Simulation summary

Compound & Symmetry & Case & Theory & Formation energy [eV/atom] & experimental value \\
\hline
CNI & R3m & - & HSE06+D3 & 0.70 & formation enthalpy = 38.3 kcal/mol (298 K, alkaline hydrolysis calorimetry) \\
rhombohedral Sn2Te3 & R-3m, no. 166 & - & HSE06+D3 & -0.25 & - \\
Sr2CaRh & Cmcm & - & r²SCAN+rVV10 & -0.18 & - \\
orthorhombic trizirconium tetranitride & - & treated as non-magnetic & r²SCAN+rVV10 & -1.82 & - \\
cubic SnRh4Sb12 & Im-3, no. 204 & - & DFT (r2SCAN) & -0.34 & - \\
AgGeSiP3 & Cc & - & r²SCAN+rVV10 & -0.07 & - \\
cotunnite-type titanium(IV) oxide & Pnma, no. 62 & - & DFT (r2SCAN) & -3.06 & TiO2 (phase not stated): formation enthalpy = -944.7 kJ/mol (298 K) \\
ScCuCd2 & I4/mmm & - & DFT (r2SCAN) & -0.21 & - \\
monoclinic NaSi2P3 & Cc, no. 9 & - & r²SCAN+rVV10 & -0.23 & - \\
Rb2Te2 & P-62m & - & r²SCAN+D3 & -1.02 & - \\
Hf3Ni3Sb4 & I-43d & - & hybrid DFT (HSE06) & -0.70 & - \\
hexagonal Pd6Ca2P3 & P-62m, no. 189 & - & DFT (r2SCAN) & -0.86 & - \\